Calculated properties

Within the study of doping limits (r²SCAN+rVV10, against HSE06's band edges), TiLa2TeS4 (space group Pnma) is found to have a p-type doping limit above the VBM of 0.66 eV and an n-type dopability limit below the conduction-band minimum (CBM) of 0.12 eV. TlBi(AsO4)2 (space group I-4m2) was studied in hybrid DFT (HSE06), where its calculated Eg^dir equals 3.51 eV. Within r²SCAN+rVV10, aluminum orthotantalate (AlTaO4) (space group Cmmm) is found to have a shear modulus G of 134 GPa and a tensile modulus of 341 GPa. Within r²SCAN, GaSb:Be (N_Be = 10^20.1 cm⁻³, T_growth = 700 °C, anion share = 1) (remark: in holes, at the solubility limit) is found to have a log10 of the maximum achievable doping in cm⁻³ of 20.65.